## one Au atom on freestanding single-layer h-BN with an isolated N monovacancy
HSE06+rVV10 on r2SCAN+rVV10 geometries results
remark: not checked against measurements
activation energy for passing through the sheet from above, starting from the landing site: 3.53 eV
activation energy for passing through the sheet from below, starting from the landing site: 3.55 eV

## defect-free freestanding 1H-WS2 monolayer with one Cl atom on it
HSE06-D3(BJ) on r2SCAN+rVV10 geometries results
remark: r2SCAN+rVV10 missed the one such barrier measured; the atom probably desorbs more easily than it passes; partly strain, at r2SCAN+rVV10's lattice constant
ΔE‡ for passage through the sheet (from the landing site): 8.38 eV

## Cr adatom on free-standing 1L 1H-MoS2 with one top-face S atom exchanged for O
RPBE on r2SCAN+rVV10 geometries results
remark: not checked against measurements; the path crosses beside the opening; assumes that the spin changes freely
activation energy for passing through the sheet from above, starting from the landing site: 2.66 eV
activation energy for passing through the sheet from below, starting from the landing site: 2.62 eV
trans-sheet penetration energy barrier measured from the deepest adsorption or binding site: 2.71 eV

## one Rh atom on a freestanding ML h-BN membrane with a tetra-vacancy (B site and its three nearest-neighbour sites empty)
r2SCAN+rVV10 results
remark: not checked against measurements; the atom falls into the opening, which then holds it; a hop in from further out wasn't calculated; leaving the opening costs more
Eb for penetration through the sheet, from the landing site: 0.00 eV

## Sn adatom on freestanding N-doped divacancy graphene with 4 N atoms substituted at the vacancy edge
r2SCAN+rVV10 results
remark: not checked against measurements; leaving the opening costs more
Eb for penetration through the sheet, from the landing site: 3.31 eV

## K single atom + V_Se(top) in free-standing 1H-WSe2 monolayer
rev-vdW-DF2 on r2SCAN+rVV10 geometries results
remark: not checked against measurements
activation energy for passing through the sheet from above, starting from the landing site: 8.28 eV
activation energy for passing through the sheet from below, starting from the landing site: 7.75 eV

## lone Ga atom on a substrate-free pristine 1T-PtSe2 single layer
HSE06+rVV10 on r2SCAN+rVV10 geometries results
remark: not checked against measurements; a trap on the path costs more to leave
Eb for penetration through the sheet, from the landing site: 1.44 eV

## one Ta atom on a free-standing trigonal-prismatic (1H) MoTe2 monolayer lacking one Te atom in the upper face and the Te atom directly beneath it
rev-vdW-DF2 on r2SCAN+rVV10 geometries results
remark: not checked against measurements; leaving the opening costs more
Eb for penetration through the sheet, from the landing site: 0.95 eV

## lone Li adatom on a suspended 1H-MoS2 sheet, one layer thick, with a 21.8° tilt boundary of pentagons and heptagons with Mo-Mo bonds
RPBE on r2SCAN+rVV10 geometries results
remark: not checked against measurements
Eb for penetration through the sheet, from the landing site: 1.94 eV

## one W atom on free-standing monolayer 1T-HfSe2 with one Se vacancy in the upper face
rev-vdW-DF2 on r2SCAN+rVV10 geometries results
remark: not checked against measurements; may not be converged; a trap on the path costs more to leave; assumes that the spin changes freely
activation energy for passing through the sheet from above, starting from the landing site: 1.23 eV
activation energy for passing through the sheet from below, starting from the landing site: 1.58 eV

## one Pd adatom on free-standing monolayer 1H-MoS2 carrying a columnar O double substitution of S
HSE06+rVV10 on r2SCAN+rVV10 geometries results
remark: not checked against measurements
Eb for penetration through the sheet, from the landing site: 4.85 eV

## one Li atom on free-standing monolayer 1H-WS2 with a vacancy of one W and all its six S neighbours
r2SCAN+rVV10 results
remark: not checked against measurements; the empty opening is metastable; leaving the opening costs more
Eb for penetration through the sheet, from the landing site: 0.02 eV

## K single atom + V_Te(top) in free-standing 1H-MoTe2 monolayer
HSE06+rVV10 on r2SCAN+rVV10 geometries results
remark: not checked against measurements
activation energy for passing through the sheet from above, starting from the landing site: 5.27 eV
activation energy for passing through the sheet from below, starting from the landing site: 4.73 eV

## single Ag atom on freestanding 1T-TiS2 monolayer with one S vacancy in the top S layer
rev-vdW-DF2 on r2SCAN+rVV10 geometries results
remark: not checked against measurements; assumes that the spin changes freely
activation energy for passing through the sheet from above, starting from the landing site: 2.29 eV
activation energy for passing through the sheet from below, starting from the landing site: 1.81 eV

## single Ti adatom on free-standing monolayer h-BN with an H-terminated six-atom ring vacancy (6 rim atoms, one H each)
HSE06+rVV10 on r2SCAN+rVV10 geometries results
remark: not checked against measurements; an electronic state is unsure; assumes that the spin changes freely
Eb for penetration through the sheet, from the landing site: 0.71 eV

## lone Fe atom on a substrate-free pristine 1T-SnS2 single layer
RPBE on r2SCAN+rVV10 geometries results
remark: not checked against measurements; assumes that the spin changes freely
Eb for penetration through the sheet, from the landing site: 1.84 eV